Calculated properties

compound; system; theory; remark; result
thermal Ru ALD on Ru(0001) using CpRu(CO)2Me and H2; doses: 10 Pa for 2 s then 100 Pa for 10 s, with 5 s purges; a mean-field microkinetic model on rev-vdW-DF2 (worse than guessing on published processes); "this model missed its lab check; the model has no sink for the precursor's carbon, so any that stays limits growth; no growth of Ru, with solid C favoured; that may be false, as this functional puts deposition too far uphill"; "net Ru gain per ALD cycle at a substrate temperature of 200 °C 0.00 atoms/nm²; net Ru gain per ALD cycle at a substrate temperature of 300 °C 0.00 atoms/nm²"
thermal ALD of RuSi on Ru/Si-terminated CsCl-type RuSi(110) from Ru3(CO)12, then SiH2Cl2; doses: 10 Pa for 2 s then 100 Pa for 10 s, with 5 s purges; a mean-field microkinetic model on rev-vdW-DF2 (worse than guessing on published processes); "this model missed its lab check; growth from the precursor alone may be false; the model has no sink for the precursor's carbon, so any that stays limits growth; some by-products' volatility is assumed; by-products leave only because the model's crowding weakens their binding; unlimited, CVD-like growth from an endless supply of gas, off the film's composition"; "net Ru gain per ALD cycle at a substrate temperature of 300 °C 57000 atoms/nm²; net Si gain per ALD cycle at a substrate temperature of 300 °C 86000 atoms/nm²"